DFT results

## ScCuSe₂ (P3m1)
r2SCAN+rVV10 results
mass that the first step gives off as Se: 14.8 %

## ThAc₃PSe₅ (Pmn2₁)
r2SCAN+rVV10 results
mass that the first step gives off as Se: 2.9 %

## CsLuSe2 (P-6m2)
r2SCAN+rVV10 results
mass that the first step gives off as Se: 22.6 %

## K3Ca2Y3Se8 (Pm)
r2SCAN+rVV10 results
mass that the first step gives off as Se: 43.2 %

## ZrBa₂Se₄ (I4/mmm)
r2SCAN+rVV10 results
mass that the first step gives off as Se: 5.8 %

## NbNaSe₂ (P6₃/mmc)
r2SCAN results
mass that the first step gives off as Se: 43.3 %

## K2YScSe4 (R-3m)
r2SCAN+rVV10 results
mass that the first step gives off as Se: 19.9 %

## AlGeSe (R-3m)
r2SCAN+rVV10 results
mass that the first step gives off as Se: 44.2 %